With DFT-PBEsol, we obtain for Ni₂Pt(001) surface (P2/m, monoclinic) (6.3 Å thick film) a work function of 5.38 eV.

With DFT-PBEsol, we obtain for the (001) surface of TiAl2 (Cmcm) (3.8 Å film) a work function of 4.12 eV.